Calculated properties

Crystal	Symmetry	Method	SrCaIn$_{2}$Al$_{2}$Te$_{8}$–SrCaIn$_{2}$Al$_{2}$Se$_{8}$ mixing energy (P422 endmembers as reference) [meV per atom]
ordered Sr₀.₅Ca₀.₅InAlTe₂Se₂	P2, monoclinic	HSE	19.92